Task: estimate the DFT-HSE06 result for SrV2O5 (Pmmn).
Answer: high-frequency dielectric constant 3.76, refraction index 1.94, double refraction 0.090, normal-incidence reflectance below the band gap 0.102 and electronic contribution to the polarizability 12.2 Å³ per formula unit

Q: What does DFT-HSE06 give for Sr2Ti6O11N2 (Cm)?
A: The high-frequency dielectric constant is 5.01, the refraction index is 2.24, the double refraction is 0.153, the normal-incidence reflectance below the band gap is 0.146 and the electronic contribution to the polarizability is 35.8 Å³ per formula unit.